At the WC level, CrRhNi2 intermetallic (F222) ((001) in-plane biaxial strain of +2.4%) shows an average DOS within approximately ±0.4 eV of the Fermi level of 1.363 states/eV per atom and a max. atomic spin moment m_s of 1.623 Bohr magnetons.
At the TM level, RuSi (P4/nmm) shows an average DOS within approximately ±0.2 eV of the Fermi level of 0.488 states/eV per atom and a mean carrier speed at the Fermi energy of 3.848 10⁵ m/s.
According to optB86b-vdW, CaZn2Ga intermetallic (R-3m) has a volume per atom of 20 Å^3/atom.
According to rev-vdW-DF2, Y3ScAl4O12 (yttrium scandium aluminum oxide) (Pm) has a calculated minimum direct band gap of 4.828 eV.
According to r2SCAN+rVV10, Ta2Pt2SiGe (Pm) has a volume per atom of 16 Å^3/atom.
At the r2SCAN level, Cs2CuBiCl6 (cesium copper bismuth chloride) (I4/mmm) (using the Cs2CuAuCl6 cell parameters) shows a Hill-averaged shear modulus G_H of 13.12 GPa, a Young's modulus E in the Hill approximation of 34.95 GPa, an elastic stiffness coefficient c11 of 71.78 GPa, an elastic stiffness coefficient c12 of 37.08 GPa and an elastic stiffness coefficient c13 of 23.23 GPa.
At the HSE06 level, Au2Ag6As (gold silver arsenide) (Immm) (using the Au2Ag6Sb cell parameters) shows a calculated band gap of 0.0 eV.
According to MACE-MPA-0 (machine-learned potential), Pt6SiSb (P4/mmm) has a volume per atom of 16 Å^3/atom.
At the PBEsol level, CsK2AsO4 (I-42m) (uniaxial strain ∥ [110]: +0.5%) shows a calculated band gap of 3.5 eV.
According to PET-OMat-S (machine-learned potential), BaSrMg5Au5 intermetallic (Pmmm) has a volume per atom of 24 Å^3/atom.
According to PBEsol, Hf3ZrNi4Ga2Sb2 (C2) (+2.4% uniaxial strain along [001]) has an E(ε) − E(0) of 6.337 meV atom⁻¹ and a stress along the uniaxial loading direction (positive for tension) of 4.869 GPa.
At the r2SCAN+D3(BJ) level, C28H16N2 (C2/c) (under +2.4% shear between [010] and [001]) (remark: doubtful) shows an effective mass of electrons of 4.14 mₑ.
According to r2SCAN, Hf2MgC (hafnium magnesium carbide) (Cmcm) (using the Hf2ZnC cell parameters) has an average distance from each atom to its closest neighbor of 2.324 Å and a mean bond length between the Mg site and its 2 nearest neighbours of 2.656 Å.
According to HSE06, Nb3Al intermetallic (P4/mmm) has an average DOS within approximately ±0.2 eV of the Fermi level of 0.430 states/eV per atom.
At the r2SCAN level, CuInGe2O6 (R3) shows a formation energy from the elements of -1.6 eV atom⁻¹.
According to PBEsol, SnCdTe2 (tin cadmium telluride) (R3m) has a hole conductivity effective mass (directional harmonic mean) of 0.358 mₑ.